Calculated properties

Calculations on a complex of Si-site Hf and K at an interstitial site in α-quartz SiO$_2$ [P3$_2$21] (charge +1, atom: K with 8 O at 2.42 to 2.98 Å and 3 Si at 2.96 to 3.09 Å, part of the defect) with PBEsol ΔSCF on r²SCAN geometries (remark: such values missed their lab check, which had only other elements) yield a core-level K 2p binding-energy shift (relative to interstitial K at charge +1) of -0.11 eV.